Simulation summary

1. (100)-oriented Cu2O carrying 5.6 OH/nm² in bridge sites (simulating copper's native oxide) relative to an amorphous SiO2 substrate carrying 4.1 OH/nm², initial uptake of MoCl5 after the inhibitor butylphosphonic acid (100 Pa; a full layer wherever it stays), P_prec = 10 Pa: transition-state theory on rev-vdW-DF2//r2SCAN+rVV10 (no better than guessing on published processes) (remark: this method missed its lab check on sticking probabilities; first steps on ideal surfaces, not a film's selectivity; one patch of a glass that a learned potential made; the slab has a lower form; this approach missed its lab check on selectivity; uptake on SiO2 is rough; uptake on oxidised Cu may be too low) decimal log of the ratio of uptake rates on oxidized Cu and on SiO2 at 250 °C -41.6, decimal log of the ratio of uptake rates on oxidized Cu and on SiO2 at 400 °C -32.1, decimal log of the ratio of uptake rates on oxidized Cu and on SiO2 at 550 °C -26.1